Simulation summary

* a-InGaZnO (In:Ga:Zn = 5:1:6), O atom (bonded to 2 In and 2 Zn; 3.35 Å from the defect) at interstitial H (charge +1; as a hydroxyl; nearest metals Zn at 2.4 Å, Zn at 2.4 Å, In at 2.6 Å, Ga at 2.7 Å and In at 2.9 Å): LAK on r2SCAN geometries (remark: such values missed their lab check; a learned potential made the glass) electric quadrupole coupling constant C_Q of the O-17 nucleus 2.83 MHz
* a-In-Ga-O (cation ratio In:Ga = 1:5), O atom (bonded to 1 In and 2 Ga; 3.69 Å from the defect) at an O vacancy holding one H (charge -1; as H on metal; the missing O was bonded to 1 In and 2 Ga; nearest metals Ga at 1.8 Å, In at 2.1 Å, Ga at 2.1 Å, Ga at 3.4 Å and Ga at 3.6 Å): DFT-r2SCAN (remark: such values missed their lab check; a learned potential made the glass; metals trap two of the electrons, and in HSE06 such forms are almost never as stable as charge +1) electric quadrupole coupling constant C_Q of the O-17 nucleus 4.75 MHz, EFG asymmetry parameter η 0.49
* amorphous In-Zn oxide (In:Zn = 1:5), O atom (bonded to 1 In and 3 Zn; 2.79 Å from the defect) at an O vacancy with one H 4.0 Å away (charge -1; as H on metal; the missing O was bonded to 4 Zn; the metals nearest to the vacant site are In at 1.9 Å, Zn at 2.0 Å, Zn at 2.0 Å, Zn at 2.0 Å and In at 3.2 Å): HSE06 on r2SCAN geometries (remark: such values missed their lab check; a learned potential made the glass; it may ionize in a larger cell; metals trap two of the electrons, and in HSE06 such forms are almost never as stable as charge +1) electric quadrupole coupling constant C_Q of the O-17 nucleus -2.30 MHz
* a-In2O3, O atom (bonded to 4 In; 3.44 Å from the defect) at an O vacancy holding two H (charge 0; as two H on metals; the missing O was bonded to 3 In; nearest metals In at 2.2 Å, In at 2.3 Å, In at 2.4 Å, In at 3.2 Å and In at 3.2 Å): HSE06 on r2SCAN geometries (remark: such values missed their lab check; a learned potential made the glass) electric quadrupole coupling constant C_Q of the O-17 nucleus -2.54 MHz
* a-In-Zn-O (cation ratio In:Zn = 1:3), O atom (bonded to 3 In; 2.84 Å from the defect) at an O vacancy (charge 0; the missing O was bonded to 1 In and 3 Zn; nearest metals In at 1.7 Å, Zn at 1.8 Å, Zn at 2.1 Å, Zn at 2.5 Å and In at 3.3 Å): HSE06 on r2SCAN geometries (remark: such values missed their lab check; a learned potential made the glass; it may ionize in a larger cell) electric quadrupole coupling constant C_Q of the O-17 nucleus 4.53 MHz
* a-Ga-Zn-O (cation ratio Ga:Zn = 5:1), O atom (bonded to 3 Ga; 3.60 Å from the defect) at an O vacancy (charge +2; the missing O was bonded to 4 Ga; nearest metals Ga at 2.0 Å, Ga at 2.1 Å, Ga at 2.3 Å, Ga at 2.4 Å and Ga at 3.6 Å): LAK on r2SCAN geometries (remark: such values missed their lab check; a learned potential made the glass) electric quadrupole coupling constant C_Q of the O-17 nucleus 4.62 MHz
* a-InGaZnO (In:Ga:Zn = 3:2:1), O atom (bonded to 1 Ga and 2 Zn; 3.48 Å from the defect) at an O vacancy holding one H (charge +1; as H on metal; the missing O was bonded to 1 In, 1 Ga and 1 Zn; nearest metals Ga at 1.8 Å, In at 2.1 Å, Zn at 2.3 Å, Ga at 3.1 Å and In at 3.7 Å): DFT-r2SCAN (remark: such values missed their lab check; a learned potential made the glass) electric quadrupole coupling constant C_Q of the O-17 nucleus 5.00 MHz, EFG asymmetry parameter η 0.59
* a-In-Zn-O (cation ratio In:Zn = 1:2), O atom (bonded to 1 In and 3 Zn; 3.10 Å from the defect) at an O vacancy holding two H (charge +2; as one H on metal and a hydroxyl; the missing O was bonded to 2 In and 1 Zn; nearest metals Zn at 1.9 Å, In at 2.0 Å, In at 2.0 Å, In at 3.2 Å and Zn at 3.9 Å): DFT-r2SCAN (remark: such values missed their lab check; a learned potential made the glass) electric quadrupole coupling constant C_Q of the O-17 nucleus 2.65 MHz, EFG asymmetry parameter η 0.63
* a-InGaZnO (In:Ga:Zn = 4:1:1), O atom (bonded to 2 In and 1 Ga; 3.97 Å from the defect) at an O vacancy (charge +2; the missing O was bonded to 2 In and 1 Ga; nearest metals In at 2.0 Å, Ga at 2.1 Å, In at 2.7 Å, Zn at 3.1 Å and Ga at 3.1 Å): HSE06 on r2SCAN geometries (remark: such values missed their lab check; a learned potential made the glass) electric quadrupole coupling constant C_Q of the O-17 nucleus 4.69 MHz
* amorphous InGaZnO4 of low density (5.24 g/cm³), O atom (bonded to 2 In and 1 Ga; 2.60 Å from the defect) at an O vacancy with one H 2.5 Å away (charge -1; as H on metal; the missing O was bonded to 1 In and 2 Zn; the metals nearest to the vacant site are Zn at 1.2 Å, In at 1.9 Å, Zn at 2.8 Å, Ga at 3.1 Å and Ga at 3.4 Å): HSE06 on r2SCAN geometries (remark: such values missed their lab check; a learned potential made the glass; metals trap two of the electrons, and in HSE06 such forms are almost never as stable as charge +1) electric quadrupole coupling constant C_Q of the O-17 nucleus 4.16 MHz
* a-In-Ga-O (cation ratio In:Ga = 2:1), O atom (bonded to 2 In and 2 Ga; to 1 In and 2 Ga without the defect; 2.73 Å from the defect) at interstitial H (charge -1; as a hydroxyl; nearest metals Ga at 2.5 Å, In at 2.5 Å, In at 2.9 Å, In at 2.9 Å and Ga at 2.9 Å): HSE06 on r2SCAN geometries (remark: such values missed their lab check; a learned potential made the glass; metals trap two of the electrons, and in HSE06 such forms are almost never as stable as charge +1; includes a lasting rearrangement of the glass) electric quadrupole coupling constant C_Q of the O-17 nucleus -2.17 MHz
* a-Ga-Zn-O (cation ratio Ga:Zn = 1:2), O atom (bonded to 4 Zn; 3.53 Å from the defect) at an O vacancy holding two H (charge 0; as two H on metals; the missing O was bonded to 1 Ga and 3 Zn; nearest metals Ga at 1.7 Å, Zn at 2.2 Å, Zn at 2.4 Å, Zn at 2.5 Å and Zn at 3.3 Å): DFT-r2SCAN (remark: such values missed their lab check; a learned potential made the glass; includes a lasting rearrangement of the glass) electric quadrupole coupling constant C_Q of the O-17 nucleus 3.08 MHz, EFG asymmetry parameter η 0.35
* a-Ga-Zn-O (cation ratio Ga:Zn = 1:1), O atom (bonded to 2 Ga and 1 Zn; 2.82 Å from the defect) at interstitial H (charge +1; as a hydroxyl; nearest metals Ga at 2.4 Å, Zn at 2.6 Å, Zn at 2.9 Å, Ga at 3.2 Å and Zn at 3.2 Å): DFT-r2SCAN (remark: such values missed their lab check; a learned potential made the glass; includes a lasting rearrangement of the glass) electric quadrupole coupling constant C_Q of the O-17 nucleus 5.52 MHz, EFG asymmetry parameter η 0.39
* a-InGaZnO (In:Ga:Zn = 3:1:1), O atom (bonded to 2 In and 1 Ga; 2.44 Å from the defect) at an O vacancy holding one H (charge -1; as H on metal; the missing O was bonded to 4 In; nearest metals In at 2.1 Å, In at 2.1 Å, In at 2.5 Å, In at 2.6 Å and In at 2.8 Å): HSE06 on r2SCAN geometries (remark: such values missed their lab check; a learned potential made the glass; it may ionize in a larger cell; metals trap two of the electrons, and in HSE06 such forms are almost never as stable as charge +1) electric quadrupole coupling constant C_Q of the O-17 nucleus 5.21 MHz
* a-Ga-Zn-O (cation ratio Ga:Zn = 1:5), O atom (bonded to 2 Ga and 2 Zn at 1.86 to 2.17 Å), quenched sample no. 6, free of defects: HSE06 on r2SCAN geometries (remark: such values missed their lab check; a learned potential made the glass) electric quadrupole coupling constant C_Q of the O-17 nucleus 3.81 MHz
* a-InGaZnO (In:Ga:Zn = 1:1:2), O atom (of a hydroxyl; neighbours Zn at 1.99 Å (which has 4 O), Zn at 2.14 Å (5 O), In at 2.26 Å (5 O); H at 0.989 Å; 0.99 Å from the defect) at interstitial H (charge -1; as a hydroxyl; nearest metals Zn at 2.5 Å, Zn at 2.6 Å, Zn at 2.6 Å, Zn at 2.6 Å and In at 2.7 Å): HSE06 on r2SCAN geometries (remark: such values missed their lab check; a learned potential made the glass; it may ionize in a larger cell; metals trap two of the electrons, and in HSE06 such forms are almost never as stable as charge +1; includes a lasting rearrangement of the glass) electric quadrupole coupling constant C_Q of the O-17 nucleus -4.34 MHz, EFG asymmetry parameter η 0.68
* amorphous In-Ga-Zn oxide (In:Ga:Zn = 2:1:1), O atom (bonded to 1 In and 2 Ga; 3.46 Å from the defect) at an O vacancy with one H 2.3 Å away (charge -1; as H on metal; the missing O was bonded to 1 In, 1 Ga and 1 Zn; the metals nearest to the vacant site are Ga at 1.6 Å, In at 1.8 Å, Zn at 2.6 Å, Zn at 2.9 Å and Ga at 3.4 Å): HSE06 on r2SCAN geometries (remark: such values missed their lab check; a learned potential made the glass; metals trap two of the electrons, and in HSE06 such forms are almost never as stable as charge +1) electric quadrupole coupling constant C_Q of the O-17 nucleus 5.34 MHz
* amorphous In-Ga-Zn oxide (In:Ga:Zn = 1:2:1), O atom (bonded to 1 Ga and 3 Zn; 3.49 Å from the defect) at an O vacancy (charge +2; the missing O was bonded to 2 Ga and 2 Zn; nearest metals Ga at 2.1 Å, Zn at 2.2 Å, Zn at 2.5 Å, Ga at 2.6 Å and Ga at 3.4 Å): LAK on r2SCAN geometries (remark: such values missed their lab check; a learned potential made the glass; the sign means little, as η is near 1) electric quadrupole coupling constant C_Q of the O-17 nucleus -1.82 MHz
* a-InGaZnO (In:Ga:Zn = 1:3:2), O atom (bonded to 2 Ga and 2 Zn; 3.01 Å from the defect) at an O vacancy (charge 0; the missing O was bonded to 2 Ga and 1 Zn; nearest metals Ga at 1.5 Å, Ga at 1.6 Å, Zn at 1.9 Å, Ga at 3.5 Å and Zn at 3.5 Å): HSE06 on r2SCAN geometries (remark: such values missed their lab check; a learned potential made the glass; the sign means little, as η is near 1) electric quadrupole coupling constant C_Q of the O-17 nucleus -2.50 MHz
* amorphous In-Ga-Zn oxide (In:Ga:Zn = 2:1:3), O atom (bonded to 3 In and 1 Zn at 2.01 to 2.26 Å), defect-free, quenched sample 3: DFT-r2SCAN (remark: such values missed their lab check; a learned potential made the glass) electric quadrupole coupling constant C_Q of the O-17 nucleus 2.18 MHz, EFG asymmetry parameter η 0.30
* a-In-Ga-O (cation ratio In:Ga = 1:1), O atom (bonded to 3 Ga; 3.22 Å from the defect) at an O vacancy (charge +2; the missing O was bonded to 2 In and 1 Ga; nearest metals In at 2.1 Å, In at 2.7 Å, Ga at 3.0 Å, Ga at 3.0 Å and Ga at 3.2 Å): HSE06 on r2SCAN geometries (remark: such values missed their lab check; a learned potential made the glass; includes a lasting rearrangement of the glass) electric quadrupole coupling constant C_Q of the O-17 nucleus 6.43 MHz
* amorphous In-Ga-Zn oxide (In:Ga:Zn = 1:3:6), O atom (bonded to 1 Ga and 2 Zn; 3.69 Å from the defect) at interstitial H (charge +1; as a hydroxyl; nearest metals Ga at 2.5 Å, Zn at 2.6 Å, In at 3.0 Å, Zn at 3.0 Å and Zn at 3.1 Å): DFT-r2SCAN (remark: such values missed their lab check; a learned potential made the glass) electric quadrupole coupling constant C_Q of the O-17 nucleus 3.42 MHz, EFG asymmetry parameter η 0.24
* a-In-Ga-O (cation ratio In:Ga = 1:2), O atom (bonded to 2 In and 2 Ga; 2.42 Å from the defect) at an O vacancy holding one H (charge -1; as H on metal; the missing O was bonded to 1 In and 2 Ga; nearest metals Ga at 1.5 Å, In at 1.6 Å, Ga at 2.3 Å, Ga at 3.3 Å and In at 3.4 Å): DFT-r2SCAN (remark: such values missed their lab check; a learned potential made the glass; metals trap two of the electrons, and in HSE06 such forms are almost never as stable as charge +1) electric quadrupole coupling constant C_Q of the O-17 nucleus 2.39 MHz, EFG asymmetry parameter η 0.84
* a-In-Zn-O (cation ratio In:Zn = 5:1), O atom (bonded to 3 In and 1 Zn; 3.92 Å from the defect) at two interstitial H from a split H2 (charge 0; as one H on metal and a hydroxyl; the metals nearest to either H are In at 1.8 Å, Zn at 2.3 Å, Zn at 2.4 Å, In at 2.8 Å and In at 2.8 Å): LAK on r2SCAN geometries (remark: such values missed their lab check; a learned potential made the glass) electric quadrupole coupling constant C_Q of the O-17 nucleus -1.94 MHz